Calculated properties

DFT-HSE06 run on ZnPt₂Ag [I4̄m2, No. 119] finished: density of states within about 0.2 eV of the Fermi level = 0.354 states/eV per atom, mean Fermi velocity = 7.266 10⁵ m/s
MACE-MPA-0 (machine-learned potential) run on ZrBi₂CaO₆ [R3, No. 146] finished: elastic constant C44 = 29.21 GPa, Poisson's ratio (Hill average) = 0.322, longitudinal speed of sound in a polycrystal = 4.058 km/s, transverse speed of sound in a polycrystal = 2.081 km/s, elastic Debye temperature = 277.0 K